{"formula": "a-LaO (atomic ratio La:O = 40:60)", "case": "substitutional Co on the La site", "xc": "HSE06", "remark": "this method missed its lab check; a learned potential made the glass", "σ of the vertical level E − E_V over sites, q = +1 → 0 [eV]": 0.19, "σ of the vertical level E − E_V over sites, q = 0 → -1 [eV]": 0.37, "σ of the vertical level E − E_V over sites, q = -1 → 0 [eV]": 0.25, "σ of the vertical level E − E_V over sites, q = -1 → -2 [eV]": 0.39, "σ of the vertical level E − E_V over sites, q = -2 → -1 [eV]": 0.56}